Calculated properties

Ca2Th4P5 (space group #164), wavelength: 555, thickness: 200 | DFT-PBEsol | contrast of the reflectance between polarisations at 555 nm: 3 points
Tb8P2Se7 (space group #162) | DFT-r2SCAN | contrast of the reflectance between polarisations at 555 nm: 1 points
Tm2HfN3 (space group #71) | DFT-r2SCAN | contrast of the reflectance between polarisations at 555 nm: 9 points
Cu13Al2SnS16 (space group I-42m) | DFT-r2SCAN | contrast of the reflectance between polarisations at 555 nm: 0 points
Ca2Tm5S8 (space group #139) | DFT-r2SCAN | contrast of the reflectance between polarisations at 555 nm: 2 points
Y3N2S (space group P-3m1), wavelength: 555, thickness: 200 | DFT-PBEsol | contrast of the reflectance between polarisations at 555 nm: 3 points
Ba4PbBi3O12 (space group R-3) | r2SCAN+rVV10 | contrast of the reflectance between polarisations at 555 nm: 1 points
Ac4AsS3 (space group I4/mmm) | DFT-r2SCAN | contrast of the reflectance between polarisations at 555 nm: 0 points
Sr2LaY2Se4I2 (space group P-3m1) | r2SCAN+rVV10 | contrast of the reflectance between polarisations at 555 nm: 7 points
CaTm5MgS8 (space group #71), wavelength: 555, thickness: 200 | DFT-PBEsol | contrast of the reflectance between polarisations at 555 nm: 5 points